[PBEsol] HfO2 in Pca21, uniaxial strain ε = -1% along [010]: calculated bandgap = 4.34 eV [expt.: unstrained HfO2 (phase not stated): band gap = 5.6 eV]
[HSE03+SOC] Ti4TaV3Mn2 in Amm2: calculated bandgap = 0.00 eV
[B1WC] Be3Zn3S5Se in P3m1: calculated bandgap = 3.05 eV
[r2SCAN] CaMg5Se6 in C2/m: calculated bandgap = 2.83 eV
[r²SCAN+D4] Ag2ZnCl4 in I-4: calculated bandgap = 2.65 eV
[LDA (VWN)] Ti2VSi2 in P4/mbm, uniaxial strain ε = +0.5% along [110]: calculated bandgap = 0.00 eV
[HSE06] Zr2InS4 in P2/m: calculated bandgap = 0.00 eV
[r²SCAN+D3(BJ)] CaS2 in Immm: calculated bandgap = 0.38 eV